First-principles data

W2Ta2CN (P2/m, No. 10), -0.75% [100] uniaxial strain by MACE-MPA-0 (machine-learned potential) -> V/N 12.9 Å³/atom
anatase TiO2 (I41/amd), +1.5% biaxial strain in the (100) plane by mBJ -> mh* (harmonic average over directions) 1.991 m_0; vs experiment: unstrained TiO2 (anatase, I41/amd): hole mass 0.8 m_e (298 K)
AlGa2YN4 (Pm, No. 6), +1.6% (001) biaxial strain by DFT-PBEsol -> V/N 12.8 Å³/atom
FeCoAu (Pmm2) by DFT (r2SCAN) -> density of states N(E) averaged over approximately EF ± 0.2 eV 0.666 states/eV per atom, near-EF spin polarization -59.87 %, highest spin magnetic moment among all atomic sites 3.079 Bohr magnetons